DFT results

We ran r2SCAN+rVV10 on scandium zirconium telluride (ScZr4Te8) (R-3m) and found that its reflectance (450 nm) is 25 %, its reflectance (550 nm) is 27 %, its reflectance (633 nm) is 39 % and its reflectance (650 nm) is 41 %. When Pd5Cu2Ag5 (C2/m) is calculated with r²SCAN, the reflectance (450 nm) is 52 %, the reflectance (550 nm) is 57 %, the reflectance (633 nm) is 60 % and the reflectance (650 nm) is 60 %. We ran r²SCAN on intermetallic Ca2Rh2InSn3 (Cm) and found that its reflectance (450 nm) is 42 %, its reflectance (550 nm) is 46 %, its reflectance (633 nm) is 45 % and its reflectance (650 nm) is 46 %. When Bi2Ta3Se6 (P63/mcm) is calculated with r2SCAN+rVV10, the reflectance (450 nm) is 36 %, the reflectance (550 nm) is 36 %, the reflectance (633 nm) is 36 % and the reflectance (650 nm) is 37 %.